Calculated properties

Mo₂ReSe₆ (Cm, No. 8); r²SCAN+SOC; density of states within about 0.2 eV of the Fermi level 0.447 states/eV per atom
Y4CS3 (I4/mmm), (100) surface, 8.1 Å film; r²SCAN+D3(BJ) (remark: doubtful); density of states within about 0.2 eV of the Fermi level 0.236 states/eV per atom
(101)-oriented Mg₄Pt₅Al surface (P4/mmm, No. 123), 8.6 Å thick; LDA; density of states within about 0.2 eV of the Fermi level 0.296 states/eV per atom
(100)-oriented BaSr₈Ca₄ surface (I4/m, No. 87), 14.8 Å thick; SOGGA; density of states within about 0.2 eV of the Fermi level 1.395 states/eV per atom
(101)-oriented Ta₃Mo surface (P4/nmm, No. 129), 9.4 Å thick; BEEF-vdW; density of states within about 0.2 eV of the Fermi level 0.963 states/eV per atom
HfZrVS₆ (P312, No. 149), sheet, 2 monolayers; r²SCAN+D3(BJ); density of states within about 0.2 eV of the Fermi level 0.358 states/eV per atom; spin polarisation near the Fermi level 99.31 %; largest spin moment on one atom 1.195 μB
(112̄0)-oriented In₄PAs₃ surface (R3̄m, No. 166), 5.9 Å thick; PBEsol; density of states within about 0.2 eV of the Fermi level 0.753 states/eV per atom
LaNb2O6 (C2/m); HSE06; density of states within about 0.2 eV of the Fermi level 0.066 states/eV per atom